Computed values

compound  system  functional  remark  result
GaSb (F-43m) with Mg on 6.25% of the Ga sites (1.1×10²¹ cm⁻³)  periodic array of neutral dopants, at the undoped r2SCAN+rVV10 lattice, no spin-orbit coupling  HSE06 on r²SCAN geometries  not checked against measurements  Fermi level depth below the valence band maximum (undoped host, rigid-band approximation, same hole concentration) 0.386 eV; DOS at the Fermi level in the rigid-band approximation (undoped host, same hole density) 4.7e+21 per eV per cm³
SiGe (space group F-43m) doped with V to 1.5×10²¹ cm⁻³ (6.25% substitution of Si)  ordered alloy supercell, periodic charge-neutral doping, pristine r2SCAN lattice constants, SOC not included  TASK on r²SCAN geometries  not checked against measurements  Fermi level depth below the valence band maximum (undoped host, rigid-band approximation, same hole concentration) 0.501 eV; DOS at the Fermi level in the rigid-band approximation (undoped host, same hole density) 5e+21 per eV per cm³
ZnTe (F-43m) with Li on 1.56% of the Zn sites (2.8×10²⁰ cm⁻³)  periodic array of neutral dopants, at the undoped r2SCAN+rVV10 lattice, no spin-orbit coupling  TASK on r²SCAN geometries  not checked against measurements  Fermi energy measured down from the top of the valence band in the dopant-free host with as many holes and a uniform neutralizing background 0.104 eV
InAlP2 (P-4m2) with 3.12% of the P sites occupied by C (6.8×10²⁰ cm⁻³)  ordered alloy supercell, periodic charge-neutral doping, pristine r2SCAN lattice constants, SOC not included  TASK on r²SCAN geometries  not checked against measurements  Fermi level position below the valence band maximum 0.211 eV; E_CBM − EF 2.772 eV
ZnTe (space group F-43m) doped with Sb to 1.1×10²¹ cm⁻³ (6.25% substitution of Te)  non-SOC calculation, ordered array of charge-neutral dopants, undoped r2SCAN+rVV10 cell parameters  HSE06 on r²SCAN geometries  not checked against measurements  Fermi level depth below the valence band maximum (undoped host, rigid-band approximation, same hole concentration) 0.255 eV; DOS at the Fermi level in the rigid-band approximation (undoped host, same hole density) 6.8e+21 per eV per cm³
HfS2 (P-3m1) with N on 1.04% of the S sites (3.1×10²⁰ cm⁻³)  bulk layered crystal, periodic array of neutral dopants, at the undoped r2SCAN+rVV10 lattice, no spin-orbit coupling  LAK on r²SCAN+rVV10 geometries  not checked against measurements  Fermi level position below the valence band maximum 0.062 eV; E_CBM − EF 1.699 eV
heavily doped AlP (F-43m) with 3.12% substitution of Al by Cd ([Cd] = 7.6×10²⁰ cm⁻³)  neutral dopants in a periodic supercell, undoped r2SCAN lattice parameters, without SOC  TASK on r²SCAN geometries  not checked against measurements  Fermi level position below the valence band maximum 0.103 eV; E_CBM − EF 2.481 eV
AlAs (F-43m) with Mg on 3.12% of the Al sites (6.8×10²⁰ cm⁻³)  periodic array of neutral dopants, at the undoped r2SCAN lattice, no spin-orbit coupling  HSE06 on r²SCAN geometries  not checked against measurements  Fermi level position below the valence band maximum 0.135 eV; E_CBM − EF 2.175 eV
2H-MoTe2 (space group P63/mmc) with Ta replacing 2% of the Mo atoms (2.6×10²⁰ cm⁻³)  layered bulk crystal, periodic neutral dopants, pristine r2SCAN+rVV10 cell, no SOC  r²SCAN on r²SCAN+rVV10 geometries  not checked against measurements; the sampled k-points may miss some valleys  Fermi level position below the valence band maximum 0.082 eV; E_CBM − EF 0.946 eV
heavily Tl-doped Si3Ge (P-4m2) with 3.12% substitution on the Ge sublattice (3.8×10²⁰ cm⁻³)  ordered alloy supercell, periodic charge-neutral doping, pristine r2SCAN lattice constants, SOC not included  TASK on r²SCAN geometries  not checked against measurements  Fermi energy measured down from the top of the valence band in the dopant-free host with as many holes and a uniform neutralizing background 0.209 eV
AlAs (F-43m) with Ge on 6.25% of the As sites (1.4×10²¹ cm⁻³)  periodic array of neutral dopants, at the undoped r2SCAN lattice, no spin-orbit coupling  HSE06 on r²SCAN geometries  not checked against measurements  Fermi energy measured down from the top of the valence band in the dopant-free host with as many holes and a uniform neutralizing background 0.241 eV
cubic BN (F-43m) with Be on 3.12% of the B sites (2.7×10²¹ cm⁻³)  periodic array of neutral dopants, at the undoped r2SCAN lattice, no spin-orbit coupling  LAK on r²SCAN geometries  not checked against measurements  Fermi level depth below the valence band maximum (undoped host, rigid-band approximation, same hole concentration) 0.327 eV; DOS at the Fermi level in the rigid-band approximation (undoped host, same hole density) 1.2e+22 per eV per cm³
heavily Ga-doped Si3Ge (P-4m2) with 0.521% substitution on the Si sublattice (1.9×10²⁰ cm⁻³)  ordered alloy host, neutral periodic dopants, site surrounded by 2 Si and 2 Ge, undoped r2SCAN lattice kept, Wyckoff site symmetry mm2, no SOC  TASK on r²SCAN geometries  not checked against measurements; another form is close in energy, and other methods may prefer it  Fermi energy measured down from the top of the valence band in the dopant-free host with as many holes and a uniform neutralizing background 0.138 eV
2H-MoS2 (space group P63/mmc) with As replacing 1.56% of the S atoms (5.8×10²⁰ cm⁻³)  layered bulk crystal, periodic neutral dopants, pristine r2SCAN+rVV10 cell, no SOC  TASK on r²SCAN+rVV10 geometries  not checked against measurements  Fermi level depth below the valence band maximum (undoped host, rigid-band approximation, same hole concentration) 0.335 eV; DOS at the Fermi level in the rigid-band approximation (undoped host, same hole density) 2.8e+21 per eV per cm³
AlSb (space group F-43m) doped with Be to 1.1×10²¹ cm⁻³ (6.25% substitution of Al)  non-SOC calculation, ordered array of charge-neutral dopants, undoped r2SCAN+rVV10 cell parameters  r2SCAN  not checked against measurements  Fermi energy measured down from the top of the valence band in the dopant-free host with as many holes and a uniform neutralizing background 0.271 eV
GaP (F-43m) with Zn on 1.56% of the Ga sites (3.9×10²⁰ cm⁻³)  periodic array of neutral dopants, at the undoped r2SCAN lattice, no spin-orbit coupling  r2SCAN  not checked against measurements  Fermi level depth below the valence band maximum (undoped host, rigid-band approximation, same hole concentration) 0.137 eV; DOS at the Fermi level in the rigid-band approximation (undoped host, same hole density) 4.3e+21 per eV per cm³
ZnSe (space group F-43m) doped with Cu to 1.4×10²¹ cm⁻³ (6.25% substitution of Zn)  neutral dopants in a periodic supercell, undoped r2SCAN lattice parameters, without SOC  HSE06 on r²SCAN geometries  not checked against measurements  Fermi energy measured down from the top of the valence band in the dopant-free host with as many holes and a uniform neutralizing background 0.238 eV
heavily doped CdTe (F-43m) with 1.56% substitution of Te by As ([As] = 2.3×10²⁰ cm⁻³)  non-SOC calculation, ordered array of charge-neutral dopants, undoped r2SCAN+rVV10 cell parameters  TASK on r²SCAN geometries  not checked against measurements  Fermi level depth below the valence band maximum (undoped host, rigid-band approximation, same hole concentration) 0.081 eV; DOS at the Fermi level in the rigid-band approximation (undoped host, same hole density) 4.3e+21 per eV per cm³
heavily B-doped Si3Ge (P-4m2) with 1.04% substitution on the Si sublattice (3.8×10²⁰ cm⁻³)  ordered alloy, periodic array of neutral dopants, site next to 4 Si, undoped r2SCAN lattice, site symmetry -42m, no SOC  HSE06 on r²SCAN geometries  not checked against measurements; another form is close in energy, and other methods may prefer it  Fermi level depth below the valence band maximum (undoped host, rigid-band approximation, same hole concentration) 0.180 eV; DOS at the Fermi level in the rigid-band approximation (undoped host, same hole density) 3.4e+21 per eV per cm³
Ge:Be (Fd-3m, [Be] = 3.4×10²⁰ cm⁻³, 0.781% of Ge sites)  neutral dopants on a regular lattice, r2SCAN cell of the dopant-free crystal, SOC off, L valley used for the CBM  TASK on r²SCAN geometries  not checked against measurements  Fermi level depth below the valence band maximum (undoped host, rigid-band approximation, same hole concentration) 0.361 eV; DOS at the Fermi level in the rigid-band approximation (undoped host, same hole density) 3.1e+21 per eV per cm³
2H-MoTe2 (space group P63/mmc) with Sb replacing 2.08% of the Te atoms (5.4×10²⁰ cm⁻³)  layered bulk crystal, periodic neutral dopants, pristine r2SCAN+rVV10 cell, no SOC  TASK on r²SCAN+rVV10 geometries  not checked against measurements; the sampled k-points may miss some valleys  Fermi level position below the valence band maximum 0.097 eV; E_CBM − EF 1.125 eV
heavily Be-doped Si3Ge (P-4m2) with 2.08% substitution on the Si sublattice (7.5×10²⁰ cm⁻³)  ordered alloy host, neutral periodic dopants, site surrounded by 2 Si and 2 Ge, undoped r2SCAN lattice kept, Wyckoff site symmetry mm2, no SOC  r2SCAN  not checked against measurements; another form is close in energy, and other methods may prefer it  Fermi energy measured down from the top of the valence band in the dopant-free host with as many holes and a uniform neutralizing background 0.427 eV
GaP (F-43m) with Si on 6.25% of the P sites (1.5×10²¹ cm⁻³)  periodic array of neutral dopants, at the undoped r2SCAN lattice, no spin-orbit coupling  HSE06 on r²SCAN geometries  not checked against measurements  Fermi energy measured down from the top of the valence band in the dopant-free host with as many holes and a uniform neutralizing background 0.346 eV
BAs (F-43m) with Zn on 6.25% of the B sites (2.3×10²¹ cm⁻³)  periodic array of neutral dopants, at the undoped r2SCAN lattice, no spin-orbit coupling  TASK on r²SCAN geometries  not checked against measurements  Fermi energy measured down from the top of the valence band in the dopant-free host with as many holes and a uniform neutralizing background 0.667 eV